* cubic Sc3Tl (Pm-3m): vdW-DF-cx lowest optical phonon at the zone centre (negative if imaginary) 121.0 cm⁻¹
* cubic Ba4P2S (Fd-3m): PET-OMAD-S (machine-learned potential) lowest optical phonon at the zone centre (negative if imaginary) 30.68 cm⁻¹
* Ta4CoRh (F-43m): SevenNet-l3i5 (machine-learned potential) (remark: not the ground state) lowest optical phonon at the zone centre (negative if imaginary) -105.9 cm⁻¹
* monoclinic Ca2Al3GaTe8 (C2): PET-OMAD-S (machine-learned potential) (remark: doubtful: it relaxed to a cell whose proportions differ from the given one's by over 8%) lowest optical phonon at the zone centre (negative if imaginary) 28.85 cm⁻¹